First-principles data

According to r²SCAN, SmNiRuGe2 (space group I-4m2) (at 3 GPa) has a total magnetic moment per atom of 1.14 Bohr magnetons per atom.
At the HSE06 level, K4Li2AlGaP4 (space group I222) ((001) plane strained biaxially by -0.75%) shows a maximum distance from Ga to its first-shell neighbors of 2.435 angstrom and an out-of-plane strain normal to (001) of 0.632 %.
According to r²SCAN, Ba2NCl (space group R-3m) has a softest optical mode frequency at q = 0 (negative if unstable) of 65.69 cm^-1.
At the HSE06 level, TlTaF8 (space group Amm2) shows a calculated electronic band gap of 3.25 eV.
At the mTASK level, SiI3At (space group Pmn21) (P = 6 GPa) shows an average electron effective mass of 0.47 m_e.
At the LDA level, BaPb2Ta2O8 (space group R3m) shows a V/N of 15.9 Å³ per atom.
According to HSE06, InSnCu2 (space group P-6m2) has a N(E) within ~0.4 eV of E_F of 0.286 states/eV per atom.
According to r²SCAN, Pb3SnS3Te (space group Amm2) has a cell length a of 4.295 angstrom, a b of 12.18 angstrom, a cell parameter along the c axis of 8.670 angstrom, a ρ of 7.060 g/cm³ and an avg. NN distance r_NN of 2.928 angstrom.
At the GGA-PBEsol level, Cu3Ni3Cd2 (space group Pmmm) (remark: without LO-TO splitting) shows a highest-frequency Γ mode without LO–TO splitting of 248 cm^-1.
According to PBE0, Ag2PbSiO4 (space group I-4) has a calculated minimum direct energy gap of 3.488 eV.
At the WC level, Cu2MnSbS4 (space group Fmm2) (spins up-up-down) shows a N(E) within ~0.4 eV of E_F of 0.414 states/eV per atom, a spin polarization near the Fermi level of 15.08 % and a largest local spin magnetic moment μ_spin of 3.429 μ_B.
At the BEEF-vdW level, Zr6P3Se4S2 (space group C2/m) shows a V/N of 23.2 Å³ per atom.